Simulation summary

GaS, 2D form, two layers, parallel, S over Ga | r2SCAN+D3(BJ) | ionization potential 6.25 eV
Sb2SSeTe, two-dimensional (2D) nanosheet, bilayer, 0° twist, Te atop Se | HSE03 (remark: doubtful) | ionization potential 6.01 eV
WSTe, sheet, two layers, turned 180°, S over W | DFT-PBE (remark: doubtful) | ionization potential 3.06 eV
PtSSe, sheet, two layers, turned 180°, S over Pt | DFT-HSE06 (remark: doubtful) | ionization potential 5.30 eV
SbGaSe$_2$S, 2D form, two layers, turned 180°, Se over S | r2SCAN+rVV10 (remark: doubtful) | ionization potential 5.39 eV
Bi$_2$Te$_3$, 2D form | PBE+D3(BJ) | ionization potential 5.35 eV
InSe, sheet, two layers, turned 180°, Se over Se | PBE+D3(BJ) | ionization potential 5.74 eV
CoBr$_2$, 2D form, two layers, turned 180°, Br over a deeper Br | rev-vdW-DF2 (remark: doubtful: the run may have ended in a false, metastable or unconverged electronic or spin state) | ionization potential 6.02 eV
BiSbSTe$_2$, 2D form | r2SCAN+D3(BJ) (remark: doubtful) | ionization potential 6.26 eV
HfSe$_2$, 2D form, two layers, parallel, Se over Se | PBE+D3(BJ) | ionization potential 6.12 eV
WS$_2$, 2D form | PBE+D3(BJ) | ionization potential 5.65 eV
GeBrI, 2D form, two layers, turned 180°, I over Br | DFT (LDA) (remark: doubtful) | ionization potential 6.64 eV
WSeTe, 2D form, two layers, turned 180°, Te over a hollow | optB88-vdW (remark: doubtful) | ionization potential 5.56 eV
Sb$_2$SeTe$_2$, 2D form, two layers, turned 180°, Te over Se | MS2 (remark: doubtful) | ionization potential 5.40 eV
MoS$_2$, 2D form | DFT (LDA) | ionization potential 6.04 eV
GeC, sheet, two layers, turned 180°, C over C | DFT-PBE | ionization potential 4.66 eV
MoSe$_2$, 2D form, two layers, turned 180°, Se over Se | PBE+D2 | ionization potential 5.30 eV
GaSe, 2D form, two layers, parallel, Se over Ga | vdW-DF-cx | ionization potential 5.46 eV
BiSbTe$_3$, 2D form | PBE+D3(BJ) (remark: doubtful) | ionization potential 5.09 eV
InTe, sheet | HSE06@PBE | ionization potential 5.81 eV
SnBiSbTe4, sheet, two layers, parallel, Te over Sb | DFT-PBEsol (remark: doubtful) | ionization potential 4.86 eV
Bi$_2$Te$_2$S, 2D form | r2SCAN+D3(BJ) | ionization potential 5.65 eV
ScBiSe2Te, sheet, two layers, parallel, Te over a deeper Se | PBE+D3(BJ) (remark: doubtful) | ionization potential 3.91 eV
MoTe$_2$, 2D form, two layers, parallel, Te over a hollow | DFT (LDA) (remark: doubtful) | ionization potential 5.02 eV